Calculated properties

initially clean MgO(100) with 2.8 nm⁻² of O replaced, each by 2 F, 1.41 nm^2 surface supercell; rev-vdW-DF2//r2SCAN+rVV10 (remark: a rebuilt layer, which a real surface needn't reach); shift of the vacuum level from the unmodified surface, relative to the potential deep in the slab: 0.88 eV
Si0.5Ge0.5(100), with OH on each dimer's Si and H on its Ge, on alternate sides of the row, after replacing 1.6 OH per nm² by F, 1.23 nm^2 surface supercell; RPBE//r2SCAN+rVV10 (remark: one random arrangement of the alloy; r2SCAN+rVV10 missed its lab check on level shifts); shift of the vacuum level from the unmodified surface, relative to the potential deep in the slab: 0.46 eV
amorphous HfO2 with 5.0 HCl nm⁻² adsorbed on the clean surface, 1.20 nm^2 surface supercell; r2SCAN+rVV10 (remark: a rebuilt layer, which a real surface needn't reach; one patch of a glass that a learned potential made); shift of the vacuum level from the unmodified surface, relative to the potential deep in the slab: 0.32 eV
initially bare rutile SnO2(110), after adsorbing 2.3 HCl per nm², 1.29 nm² cell; rev-vdW-DF2//r2SCAN+rVV10 (remark: sensitive to the slab's thickness); shift of the vacuum level from the unmodified surface, relative to the potential deep in the slab: 0.03 eV
H-capped Si(100)-(2×1) dimer surface, one H per dimer atom, after I substitution of 0.8 H per square nanometre, 1.18 nm^2 surface supercell; HSE06//r2SCAN+rVV10 (remark: r2SCAN+rVV10 missed its lab check on level shifts); shift of the vacuum level from the unmodified surface, relative to the potential deep in the slab: 0.21 eV
originally unterminated anatase TiO2(101) in which 0.9 oxygen atoms per nm² have each been exchanged for 2 chlorine, 1.16 nm^2 surface supercell; RPBE//r2SCAN+rVV10; shift of the vacuum level from the unmodified surface, relative to the potential deep in the slab: 0.46 eV
initially clean AlN(10-10) with 3.2 nm⁻² of N replaced, each by 3 F, 0.93 nm^2 surface supercell; rev-vdW-DF2//r2SCAN+rVV10; shift of the vacuum level from the unmodified surface, relative to the potential deep in the slab: 3.38 eV
β-Si3N4(0001) with 6.0 NH2 and 6.0 NH per nm², after replacing 0.7 NH2 per nm² by Cl, 1.50 nm² cell; RPBE//r2SCAN+rVV10; shift of the vacuum level from the unmodified surface, relative to the potential deep in the slab: 0.27 eV